formula	system	theory	remark	result
non-crystalline In–Ga–Zn oxide with [In]:[Ga]:[Zn] = 2:1:1	In atom (with a share of the trapped electrons; neighbours O at 2.11, 2.13 and 2.21 Å; nearest metal In at 2.93 Å; 2.74 Å from the defect) at interstitial H (charge -1; as a hydroxyl; nearest metals Ga at 2.5 Å, Ga at 2.6 Å, In at 2.7 Å, In at 2.7 Å and In at 2.8 Å)	r²SCAN	such values missed their lab check, which had only other elements; a learned potential made the glass; metals trap two of the electrons, and in HSE06 such forms are almost never as stable as charge +1; includes a lasting rearrangement of the glass	quadrupole coupling C_Q of ¹¹⁵In -275 MHz; field-gradient asymmetry η 0.73
non-crystalline In–Ga–Zn oxide with [In]:[Ga]:[Zn] = 4:2:3	In atom (bonded to 5 O at 2.05 to 2.23 Å), defect-free, melt-quenched sample 4	LAK on r2SCAN geometries	such values missed their lab check, which had only other elements; a learned potential made the glass	quadrupole coupling C_Q of ¹¹⁵In -273 MHz
InGaZnO₄ in a low-density amorphous state at 5.24 g/cm³	In atom (with a share of the trapped electrons; neighbours O at 2.06, 2.10, 2.24 and 2.60 Å; nearest metal In at 2.78 Å; 4.71 Å from the defect) at interstitial H (charge -1; as a hydroxyl; nearest metals Zn at 2.3 Å, Zn at 2.6 Å, In at 2.9 Å, In at 3.0 Å and In at 3.3 Å)	LAK on r2SCAN geometries	such values missed their lab check, which had only other elements; a learned potential made the glass; metals trap two of the electrons, and in HSE06 such forms are almost never as stable as charge +1; the sign means little, as η is near 1	quadrupole coupling C_Q of ¹¹⁵In -233 MHz; field-gradient asymmetry η 0.93
non-crystalline In–Ga–Zn oxide with [In]:[Ga]:[Zn] = 5:1:6	In atom (bonded to 5 O; to 6 O without the defect; 2.45 Å from the defect) at an O vacancy (charge +2; the missing O was bonded to 2 In and 1 Zn; nearest metals Zn at 2.1 Å, In at 2.4 Å, In at 2.4 Å, Zn at 3.0 Å and In at 3.3 Å)	HSE06 on r2SCAN geometries	such values missed their lab check, which had only other elements; a learned potential made the glass; includes a lasting rearrangement of the glass	quadrupole coupling C_Q of ¹¹⁵In 140 MHz